DFT results

reaction Rh(cod)(Cp)* → Rh(Cp)* + cod* on Rh(111) precovered with 5.1 O per nm², 1.57 nm² cell, cod: 1,5-cyclooctadiene by harmonic transition-state theory on optB88-vdW//rev-vdW-DF2 (remark: the same calculation in rev-vdW-DF2 missed its lab check on clean surfaces' barriers; any barrier to entering the layer is left out; DFT didn't follow the whole path; may be too fast, as any rise to the separated fragments isn't counted) -> log10 of the unblocked reaction probability per gas-surface encounter at 300 °C (no blocking by the layer) -4.8
dissociation of adsorbed BH₂F into adsorbed BHF and H on Ru(0001) by harmonic transition-state theory on RPBE//rev-vdW-DF2 (remark: a reactant or product has no intact minimum) -> log10 of the reactive sticking probability at 300 °C 0.0
the reaction NH3* → NH2* + H* on Mo(110) precovered with 1.7 C6H6 per nm², 1.75 nm² cell by harmonic transition-state theory on rev-vdW-DF2 (remark: this method missed its lab check on clean surfaces' barriers; any barrier to entering the layer is left out) -> log10 of the unblocked reaction probability per gas-surface encounter at 300 °C (no blocking by the layer) -0.6
reaction Ir(acac)3* → Ir(acac)2* + acac* on Ir(111) precovered with 1.2 acac per nm², 1.61 nm² cell, acac: acetylacetonate by harmonic transition-state theory on rev-vdW-DF2 (remark: this method missed its lab check on clean surfaces' barriers; the barrier may be far too high, as the path may not begin at the reactant's lowest pose; any barrier to entering the layer is left out; DFT didn't follow the whole path; may be too fast, as any rise to the separated fragments isn't counted) -> log10 of the unblocked reaction probability per gas-surface encounter at 300 °C (no blocking by the layer) -6.1
the reaction H2* → 2 H* on Si-terminated tetragonal MoSi2(112) precovered with 14.5 O per nm², 1.24 nm² cell by harmonic transition-state theory on r2SCAN+rVV10//rev-vdW-DF2 (remark: the same calculation in rev-vdW-DF2 missed its lab check on clean surfaces' barriers; the layer has a lower arrangement that the search missed; the surface itself rearranges; may include a further rebuilding of the surface) -> log10 of the unblocked reaction probability per gas-surface encounter at 300 °C (no blocking by the layer) -11.3
bond-breaking step that turns adsorbed AlClI₂ into adsorbed AlI₂ plus chlorine adatom on Al/Rh-terminated RhAl(110) by harmonic transition-state theory on RPBE//rev-vdW-DF2 (remark: the saddle has no imaginary mode on a rigid slab) -> log10 of the reactive sticking probability at 300 °C 0.0
reaction Cu(P(CH3)3)(acac)* → Cu(acac)* + P(CH3)3* on Al-terminated θ-CuAl2(001), acac: acetylacetonate by harmonic transition-state theory on RPBE//rev-vdW-DF2 (remark: the barrier may be far too high, as the path may not begin at the reactant's lowest pose) -> log10 of the reactive sticking probability at 300 °C -0.1